{"compound": "NO* → N* + O* step on HfSi(210) terminated by Si (axes b < c < a)", "method": "rev-vdW-DF2", "remark": "this method missed its lab check", "activation barrier from the adsorbed reactant [eV]": 0.50}
{"compound": "dissociation of adsorbed Rh(acac)(CO)2 into Rh(CO)2* and acac* on rhodium(211) bearing a CO precoverage of 7.3 nm⁻²", "system": "1.78 nm² cell, acac: acetylacetonate", "method": "r2SCAN+rVV10//rev-vdW-DF2", "remark": "the same calculation in rev-vdW-DF2 missed its lab check on clean surfaces' barriers; the slab's lower magnetic state isn't used", "activation barrier from the adsorbed reactant [eV]": 0.79, "energy of the transition state relative to the gas-phase reactant [eV]": -2.31}
{"compound": "elementary step CH3CH2CH3* + * → CH3CH2CH2* + H* on Ni2Al3(10-11) with Al termination", "method": "RPBE//rev-vdW-DF2", "remark": "the reactant is unbound in this method, so this means little", "activation barrier from the adsorbed reactant [eV]": 1.20}
{"compound": "reaction Hf(NH3)CpCl2* → Hf(NH2)CpCl2* + H* on Hf/N-terminated HfN(100)", "method": "r2SCAN+rVV10//rev-vdW-DF2", "remark": "the same calculation in rev-vdW-DF2 missed its lab check; the barrier may be too low, as DFT didn't follow the whole path", "activation barrier from the adsorbed reactant [eV]": 0.66}
{"compound": "CH2OH* → CH2* + OH* on the Al/Cu-terminated θ-CuAl2(101) surface", "method": "RPBE//rev-vdW-DF2", "activation barrier from the adsorbed reactant [eV]": 0.59}
{"compound": "reaction AlH(dmap)* → Al(dmap)* + H* on Al-terminated NiAl(100)", "system": "dmap: 1-dimethylamino-2-propoxide", "method": "optB88-vdW//rev-vdW-DF2", "remark": "the same calculation in rev-vdW-DF2 missed its lab check", "activation barrier from the adsorbed reactant [eV]": 0.38}
{"compound": "the reaction Al(C2H5)2(hfac)* → Al(C2H5)2* + hfac* on Al/Cu-terminated η2-CuAl(001) (axes b < c < a)", "system": "hfac: hexafluoroacetylacetonate", "method": "optB88-vdW//rev-vdW-DF2", "remark": "the same calculation in rev-vdW-DF2 missed its lab check; a lower path, on which other bonds change too, may exist; only an estimate, as no saddle converged", "activation barrier from the adsorbed reactant [eV]": 1.76, "energy of the transition state relative to the gas-phase reactant [eV]": -1.40}
{"compound": "elementary step Al(CH3CH(CH2)CH3)2Cl(ads) → Al(CH3CH(CH2)CH3)2(ads) + Cl(ads) on ZrAl3(110) (D0₂₃ structure, Al termination)", "method": "optB88-vdW//rev-vdW-DF2", "remark": "the same calculation in rev-vdW-DF2 missed its lab check", "activation barrier from the adsorbed reactant [eV]": 0.13, "energy of the transition state relative to the gas-phase reactant [eV]": -1.54}
{"compound": "TaBr* → Ta* + Br* on Al-terminated Al3Ta(110) with 2.9 I/nm² precoverage", "system": "lateral cell area: 1.4 nm²", "method": "optB88-vdW//rev-vdW-DF2", "remark": "the same calculation in rev-vdW-DF2 missed its lab check on clean surfaces' barriers; an adsorbed state may be short-lived", "activation barrier from the adsorbed reactant [eV]": 0.35, "reverse activation barrier from the separately adsorbed products [eV]": 0.25}
{"compound": "dissociation of adsorbed RuCl2(CO)3 into adsorbed RuCl(CO)3 and Cl on O-precovered Ru(0001) (7.9 O atoms per nm²)", "system": "lateral cell area: 1.02 nm²", "method": "RPBE//rev-vdW-DF2", "remark": "the barrier may be too high, as the path starts above the reactants' lowest state", "activation barrier from the adsorbed reactant [eV]": 0.54, "energy of the transition state relative to the gas-phase reactant [eV]": 0.20, "energy of the transition state less that on the clean surface, both relative to the gas [eV]": 2.88}
{"compound": "decomposition of Ni(CH2CHCH2)2* to Ni(CH2CHCH2)* + CH2CHCH2* on CH2CHCH2-covered Ni/Si-terminated NiSi(111) at 1.7 CH2CHCH2/nm²", "system": "lateral cell area: 1.16 nm²", "method": "RPBE//rev-vdW-DF2", "remark": "the layer rearranges into a higher form than its reference, and a lower one may exist", "activation barrier from the adsorbed reactant [eV]": 0.12, "energy of the transition state relative to the gas-phase reactant [eV]": -0.27}
{"compound": "CHCHCCO* → CHCHC* + CO* on Ir(100)", "method": "rev-vdW-DF2", "remark": "this method missed its lab check", "activation barrier from the adsorbed reactant [eV]": 0.45}
{"compound": "reaction Ru(tmm)(CO)3* → Ru(CH2C(CH)CH2)(CO)3* + H* on Al-terminated RuAl(100) precovered with 5.0 C2H5 per nm²", "system": "1.61 nm² cell, tmm: trimethylenemethane", "method": "optB88-vdW//rev-vdW-DF2", "remark": "the same calculation in rev-vdW-DF2 missed its lab check on clean surfaces' barriers", "activation barrier from the adsorbed reactant [eV]": 2.49, "energy of the transition state relative to the gas-phase reactant [eV]": 1.96}
{"compound": "the reaction Pt(CH3)3(Cp)* → Pt(CH3)2(Cp)* + CH3* on Si-terminated PtSi(011) (axes b < a < c) precovered with 3.8 N(CH3)2 per nm²", "system": "1.58 nm² cell", "method": "optB88-vdW//rev-vdW-DF2", "remark": "the same calculation in rev-vdW-DF2 missed its lab check on clean surfaces' barriers", "activation barrier from the adsorbed reactant [eV]": 0.93, "energy of the transition state relative to the gas-phase reactant [eV]": 0.22}
{"compound": "SiCl2(ads) → SiCl(ads) + Cl(ads) on Mo3Si(110) (Si termination, Si precoverage 14.8 nm⁻²)", "system": "lateral cell area: 1.35 nm²", "method": "RPBE//rev-vdW-DF2", "remark": "an adsorbed state may be short-lived; the layer has a lower arrangement that the search missed", "activation barrier from the adsorbed reactant [eV]": 0.57}
{"compound": "reaction Co(acac)3* → Co(CH3C(O)CHC(CH2)O)(acac)2* + H* on Co/Si-terminated CoSi(100) precovered with 2.6 CH3 per nm²", "system": "1.56 nm² cell, acac: acetylacetonate", "method": "rev-vdW-DF2", "remark": "this method missed its lab check on clean surfaces' barriers", "activation barrier from the adsorbed reactant [eV]": 0.64, "energy of the transition state less that on the clean surface, both relative to the gas [eV]": 0.24}
{"compound": "the reaction CH3N(C)CHCHO* → CH3N(C)CHCO* + H* on Co(0001)", "method": "optB88-vdW//rev-vdW-DF2", "remark": "the same calculation in rev-vdW-DF2 missed its lab check", "activation barrier from the adsorbed reactant [eV]": 0.75}
{"compound": "the reaction SiBrI* → SiBr* + I* on Si/Ti-terminated C54-TiSi2(131) (axes a < b < c)", "method": "r2SCAN+rVV10//rev-vdW-DF2", "remark": "the same calculation in rev-vdW-DF2 missed its lab check; a bond is so stretched that an adsorbate may be little more than its pieces; the saddle has no imaginary mode on a rigid slab; further bonds break past the saddle; the top lies below the separated reactants or products", "activation barrier from the adsorbed reactant [eV]": 0.11}
{"compound": "reaction Co(acac)3* → Co(CH3C(O)CHC(CH2)O)(acac)2* + H* on Si-terminated CoSi2(111) precovered with 2.0 N(CH3)2 per nm²", "system": "1.49 nm² cell, acac: acetylacetonate", "method": "RPBE//rev-vdW-DF2", "remark": "the reactant is unbound in this method, so this means little", "activation barrier from the adsorbed reactant [eV]": 2.84}
{"compound": "elementary step c-(CH(O)CHCHCHCHCH)* → C6H6* + O* over W(110)", "method": "optB88-vdW//rev-vdW-DF2", "remark": "the same calculation in rev-vdW-DF2 missed its lab check", "activation barrier from the adsorbed reactant [eV]": 0.19}
{"compound": "elementary step HCOOH* → HCOO* + H* on CO-covered Mo(110) with 7.1 preadsorbed CO per nm²", "system": "lateral cell area: 1.12 nm²", "method": "rev-vdW-DF2", "remark": "this method missed its lab check on clean surfaces' barriers; the layer rearranges into a higher form than its reference, and a lower one may exist", "activation barrier from the adsorbed reactant [eV]": 0.64, "reverse activation barrier from the separately adsorbed products [eV]": 1.45, "energy of the transition state less that on the clean surface, both relative to the gas [eV]": 0.30}
{"compound": "decomposition CH3C(CH)CH3* → CH3CCH3* + CH* on MoSi2(110) (tetragonal, Mo/Si-terminated)", "method": "RPBE//rev-vdW-DF2", "remark": "the barrier may be too low, as DFT didn't follow the whole path", "activation barrier from the adsorbed reactant [eV]": 0.56}
{"compound": "SiHCl3* dissociation into SiHCl2* and Cl* on Si-terminated NbSi2(10-12) with 11.7 preadsorbed F atoms per nm²", "system": "lateral cell area: 1.53 nm²", "method": "rev-vdW-DF2", "remark": "this method missed its lab check on clean surfaces' barriers; the surface itself rearranges; the layer rearranges into a lower form than its reference; the layer has a lower arrangement that the search missed; the barrier may be too high, as the path starts above the reactants' lowest state; counts from the reactant's rearranged layer; the top may be too high, as its layer is in a higher form than the reactant's; may include a further rebuilding of the surface", "activation barrier from the adsorbed reactant [eV]": 1.56}
{"compound": "C2H2(ads) → CHC(ads) + H(ads) on clean Si-terminated ZrSi2(021), axes c < a < b", "method": "r2SCAN+rVV10//rev-vdW-DF2", "remark": "the same calculation in rev-vdW-DF2 missed its lab check", "activation barrier from the adsorbed reactant [eV]": 1.01, "energy of the transition state relative to the gas-phase reactant [eV]": -1.75}